* cyclo[CH(SiH3)CHCHCHCH] adsorbed on Mo/Si-terminated tetragonal MoSi2(110): rev-vdW-DF2 (remark: some starts fell apart, so it may be short-lived) change in zero-point energy upon adsorption -0.03 eV, net Bader charge of the adsorbate -1.63 e, ΔΦ (after minus before adsorption) at one adsorbate per 1.25 nm² -0.15 eV, maximum harmonic vibrational wavenumber of the adsorbate 3071 cm-1
* NiCl$_{2}$/NiSi(010) (Ni/Si-terminated, axis convention b < a < c): rev-vdW-DF2 (remark: some starts fell apart, so it may be short-lived) change in zero-point energy upon adsorption 0.03 eV, net Bader charge of the adsorbate -1.20 e, ΔΦ (after minus before adsorption) at one adsorbate per 1.16 nm² 0.16 eV, maximum harmonic vibrational wavenumber of the adsorbate 270 cm-1